Within PET-MAD-S 1.6+D3(BJ) (machine-learned potential), tetragonal CuAl2PS2 [I-4m2] is found to have a shear modulus (VRH average) of 37.44 GPa, a Hill-averaged Young's modulus of 97.85 GPa, an elastic stiffness c11 of 149.7 GPa, an elastic stiffness c12 of 38.50 GPa, an elastic stiffness c13 of 67.60 GPa and an elastic stiffness c33 of 113.0 GPa.
orthorhombic ordered In0.4Al0.6As0.8Sb0.2 [Imm2] (lattice parameters set to Ga2Al3As4Sb values) was studied in GGA-PBEsol, where its shear modulus (VRH average) equals 29.65 GPa, its Hill-averaged Young's modulus equals 79.90 GPa, its Poisson's ratio (Voigt–Reuss–Hill average) equals 0.347, its polycrystalline longitudinal sound velocity equals 5.006 km/s and its v_t (polycrystal) equals 2.420 km/s.
tetragonal CoPt6In [P4/mmm] was studied in MACE-MPA-0 (machine-learned potential) (remark: not the ground state), where its shear modulus (VRH average) equals 66.97 GPa, its Hill-averaged Young's modulus equals 181.7 GPa, its elastic stiffness c11 equals 275.4 GPa, its elastic stiffness c12 equals 180.1 GPa, its elastic stiffness c13 equals 180.2 GPa and its elastic stiffness c33 equals 267.6 GPa.
Within MACE-MPA-0 (machine-learned potential), cubic Sr3PbO4 [Pm-3m] (lattice parameters set to Sr3CaO4 values) is found to have a shear modulus (VRH average) of 54.65 GPa, a Hill-averaged Young's modulus of 139.7 GPa, an elastic stiffness c11 of 201.8 GPa, an elastic stiffness c12 of 56.32 GPa, an elastic stiffness c44 of 45.07 GPa and a Poisson's ratio (Voigt–Reuss–Hill average) of 0.278.
tetragonal MoIr3Al2 [P4/mmm] was studied in PET-MAD-S 1.6 (machine-learned potential), where its shear modulus (VRH average) equals 131.8 GPa, its Hill-averaged Young's modulus equals 330.6 GPa, its elastic stiffness c11 equals 425.9 GPa, its elastic stiffness c12 equals 81.67 GPa, its elastic stiffness c13 equals 176.5 GPa and its elastic stiffness c33 equals 296.4 GPa.
Within PET-MAD-S 1.6 (machine-learned potential), trigonal InHgGaF6 [P312] is found to have a shear modulus (VRH average) of 4.17 GPa, a Hill-averaged Young's modulus of 12.05 GPa, an elastic stiffness c11 of 70.59 GPa, an elastic stiffness c12 of 64.68 GPa, an elastic stiffness c13 of 26.44 GPa and an elastic stiffness c33 of 26.21 GPa.
LiNaAl2Se4 [I-42m] (on the lattice of LiAgAl2Se4) was studied in PET-MAD-S 1.6 (machine-learned potential), where its shear modulus (VRH average) equals 13.06 GPa, its Hill-averaged Young's modulus equals 35.88 GPa, its elastic stiffness c11 equals 63.07 GPa, its elastic stiffness c12 equals 47.33 GPa, its elastic stiffness c13 equals 35.66 GPa and its elastic stiffness c33 equals 63.84 GPa.
Within PET-MAD-S 1.6 (machine-learned potential), orthorhombic PdPb [Cmcm] is found to have a shear modulus (VRH average) of 18.69 GPa, a Hill-averaged Young's modulus of 51.91 GPa, a Poisson's ratio (Voigt–Reuss–Hill average) of 0.389, a polycrystalline longitudinal sound velocity of 2.956 km/s, a v_t (polycrystal) of 1.261 km/s and a Θ_D (elastic) of 151.1 K.
Within MACE-MPA-0+D3(BJ) (machine-learned potential), Ba2Pd2SeS3 [P-1] is found to have a shear modulus (VRH average) of 17.28 GPa, a Hill-averaged Young's modulus of 45.91 GPa, a Γ-point frequency of the computational cell's topmost phonon branch of 322.8 cm⁻¹, a configurational energy (Pm ordering taken as zero) of -2.226 meV per atom, a Poisson's ratio (Voigt–Reuss–Hill average) of 0.328 and a polycrystalline longitudinal sound velocity of 3.530 km/s.
hexagonal Ti3Ni13 [P-6m2] was studied in EAM (force field), where its shear modulus (VRH average) equals 60.80 GPa, its Hill-averaged Young's modulus equals 160.5 GPa, its elastic stiffness c11 equals 244.7 GPa, its elastic stiffness c12 equals 122.9 GPa, its elastic stiffness c13 equals 83.58 GPa and its elastic stiffness c33 equals 266.0 GPa.
monoclinic MnGe7SeTe7 [Cm] was studied in PET-OMat-S (machine-learned potential), where its shear modulus (VRH average) equals 15.37 GPa, its Hill-averaged Young's modulus equals 39.61 GPa, its Poisson's ratio (Voigt–Reuss–Hill average) equals 0.288, its polycrystalline longitudinal sound velocity equals 2.971 km/s, its v_t (polycrystal) equals 1.620 km/s and its Θ_D (elastic) equals 178.9 K.
rhombohedral Cd2BiSbO6 [R-3] was studied in MACE-MPA-0 (machine-learned potential), where its shear modulus (VRH average) equals 52.02 GPa, its Hill-averaged Young's modulus equals 135.8 GPa, its elastic stiffness c11 equals 225.7 GPa, its elastic stiffness c12 equals 108.9 GPa, its elastic stiffness c13 equals 71.75 GPa and its elastic stiffness c33 equals 136.7 GPa.
Within SevenNet-0 (machine-learned potential), In2Ga5P5Sb2 [R3m] is found to have a shear modulus (VRH average) of 21.24 GPa, a Hill-averaged Young's modulus of 56.23 GPa, an elastic stiffness c11 of 86.44 GPa, an elastic stiffness c12 of 39.56 GPa, an elastic stiffness c13 of 34.67 GPa and an elastic stiffness c33 of 88.35 GPa.
tetragonal TaW4Mo5 [P4/mmm] was studied in EAM (force field), where its shear modulus (VRH average) equals 126.7 GPa, its Hill-averaged Young's modulus equals 330.3 GPa, its elastic stiffness c11 equals 452.5 GPa, its elastic stiffness c12 equals 194.6 GPa, its elastic stiffness c13 equals 194.6 GPa and its elastic stiffness c33 equals 448.2 GPa.
Within PET-OMat-S (machine-learned potential), trigonal Ir2CoPdSi2 [P3m1] is found to have a shear modulus (VRH average) of 59.34 GPa, a Hill-averaged Young's modulus of 163.0 GPa, an elastic stiffness c11 of 323.9 GPa, an elastic stiffness c12 of 228.3 GPa, an elastic stiffness c13 of 153.4 GPa and an elastic stiffness c33 of 257.5 GPa.
orthorhombic ordered Mg0.6Zn0.4S0.4Te0.6 [Imm2] was studied in PET-MAD-S 1.6 (machine-learned potential), where its shear modulus (VRH average) equals 19.29 GPa, its Hill-averaged Young's modulus equals 50.90 GPa, its Poisson's ratio (Voigt–Reuss–Hill average) equals 0.319, its polycrystalline longitudinal sound velocity equals 4.270 km/s, its v_t (polycrystal) equals 2.201 km/s and its Θ_D (elastic) equals 244.2 K.